Simulation summary

1. InGa2Al2As5 (Cm), neutral Al vacancy (site 1 of 2), 30-atom cell, from the pure elements: PBEsol+D3(BJ) (remark: doubtful: it includes the strain energy of another functional's geometry) energy of formation 3.76 eV
2. CoNi2Al3(10-10) surface (#164), t_film = 14.0 Å: DFT (PBEsol) electronic density of states near the Fermi level (within about 0.2 eV) 0.617 states/eV per atom
3. ordered CdS0.5Se0.5 (#123), V_Cd (q = 0) (next to 2 S and 4 Se), cell size N_atoms = 32: PBE+D3 (remark: doubtful) electronic density of states near the Fermi level (within about 0.4 eV) 0.319 states/eV per atom
4. Mg2AuCd(110) surface (#225), t_film = 4.7 Å: DFT (PBEsol) electronic density of states near the Fermi level (within about 0.2 eV) 0.387 states/eV per atom
5. Pb2SSe (P4/mmm), (110) surface, 12.2 Å film: DFT (PBE) surface energy per unit area 0.15 J/m2
6. Ba2SrHf3O9 (#65), N_O (site 4 of 4), substituted fraction x = 1/18: SevenNet-l3i5+D3(BJ) (machine-learned potential) substitution energy 5.30 eV
7. Sn4Ge3 (C2/m): DFT (LDA) (remark: doubtful) electronic density of states near the Fermi level (within about 0.2 eV) 0.466 states/eV per atom
8. HfTiO4 (Cm), Nb substituting for Ti (6-fold site), 16.7% Nb: PBEsol+U net spin magnetization integrated over the cell 1 μ_B, maximum spin magnetic moment on a single atom 0.377 μ_B
9. ordered Hf0.75Zr0.25O2 (#10), Zr_Hf (q = 0) (site 2 of 2), cell size N_atoms = 24: RPBE calculated maximum gap around the Fermi energy 3.736 eV, calculated HOMO-LUMO energy gap ΔE_HL 3.736 eV
10. zinc blende GaN, Hg_Ga, substituted fraction x = 1/16: DFT (PBE) unit-cell edge length a 4.588 Å, average of the 4 shortest interatomic distances from the doping site 2.239 Å, relative change in volume per atom 2.623 %
11. B2NP (R3m), (11-20) surface, 5.8 Å film: DFT (PBE) electron affinity (EA) 4.21 eV
12. alpha-quartz SiO2 (#154), Sb_Si, substituted fraction x = 1/9: MACE-MPA-0 (machine-learned potential) substitution energy 5.85 eV